DFT results

CdCN2 (R-3m), As_Cd defect, 1 in 8 | DFT-r2SCAN (remark: doubtful: the moment doesn't fit the electron count, so bands are partly filled on this k-mesh) | net spin magnetization integrated over the cell 0.850 Bohr magnetons | largest local magnetic moment (spin contribution) 0.277 Bohr magnetons